## Bi8Pd3Pt (R-3, #148)
r2SCAN results
DOS near EF (about ±0.4 eV): 0.431 states/eV per atom

## AgGaSe3Zn (Cm, #8), neutral Zn-on-Ga antisite defect (Zn_Ga), 36-atom simulation cell
PBEsol results
DOS near EF (about ±0.4 eV): 0.166 states/eV per atom

## NbSi8Ti6Zr (P2/m, #10)
TM results
DOS near EF (about ±0.4 eV): 0.597 states/eV per atom

## NaRuBi2O6 (R3), N substituting for O (3-fold site), 1 in 18
BLYP results
DOS near EF (about ±0.4 eV): 0.423 states/eV per atom

## As4BiIn8N2Sb (Cm, #8)
r2SCAN results
DOS near EF (about ±0.4 eV): 0.138 states/eV per atom
mixing enthalpy with respect to P3m1 In4NAs2Sb and P3m1 In4NAs2Bi: 0.828 meV/atom

## NbRu2Ni (P4/mmm), Hf substituting for Nb, 1 in 8
HSE06 results
DOS near EF (about ±0.4 eV): 0.587 states/eV per atom

## Co5GeMn6 (Cmmm, #65)
optPBE-vdW results
DOS near EF (about ±0.4 eV): 0.729 states/eV per atom
spin polarisation near the Fermi level: 52.78 %
maximum site-projected spin moment: 2.882 μ_B

## Ag2InSnTe4 (I-42m, #121), substitutional Bi on the Ag site (Bi_Ag), site fraction 1/8
SOGGA results
DOS near EF (about ±0.4 eV): 0.273 states/eV per atom

## TaS2 (tantalum disulfide) (R-3m, #166), substitutional Bi on the Ta site (Bi_Ta), site fraction 1/8
r2SCAN+D3(BJ) results
DOS near EF (about ±0.4 eV): 0.424 states/eV per atom

## C2IrTa4 (P2_1/m, #11)
PBEsol results
DOS near EF (about ±0.4 eV): 0.480 states/eV per atom

## C5Nb2Si3 (P3m1, #156), neutral C monovacancy (V_C) (site 2 of 5), 40-atom simulation cell
HSE06 results
DOS near EF (about ±0.4 eV): 0.278 states/eV per atom

## NbRhPtCu (I-4m2), Ni substituting for Pt, 1 in 8
r2SCAN results
DOS near EF (about ±0.4 eV): 0.415 states/eV per atom